Calculated properties

formula & space group & case & method & remark & theoretical smallest direct gap [eV] \\
\hline
Ca$_{4}$GeN$_{4}$ & P2$_{1}$/c & +3% equibiaxial strain in (010), other strain components zero & r2SCAN meta-GGA & - & 1.728 \\
Pt3TeSSe4 & - & sheet, -0.8% uniaxial strain along a shortest lattice vector & GFN1-xTB (tight binding) & - & 0.822 \\
Al$_{6}$P$_{3}$As$_{2}$Sb & C2 & shear strain of +3.6% between the [010] and [001] directions & PBE+D3(BJ) & - & 0.999 \\
La$_{4}$N$_{2}$O$_{3}$ & P-6m2 & P = 3 GPa & DFT (PBE) & doubtful: the gap is so narrow that the bands may be crossed or inverted & 0.051 \\